First-principles data

Task: estimate the r²SCAN result for an O atom (bonded to 2 In and 1 Ga; 3.46 Å from the defect) at an O vacancy (charge +2; the missing O was bonded to 2 In and 1 Ga; nearest metals Ga at 2.1 Å, In at 2.5 Å, In at 2.5 Å, Ga at 2.6 Å and Ga at 3.3 Å) in glassy InGaZnO4 (remark: such values missed their lab check; a learned potential made the glass).
Answer: quadrupole coupling C_Q of ¹⁷O 5.57 MHz and field-gradient asymmetry η 0.62